First-principles data

compound	symmetry	system	functional	computed band gap [eV]
Rh2NiCu	Cm	+0.75% uniaxial strain along [100]	optB88-vdW	0.00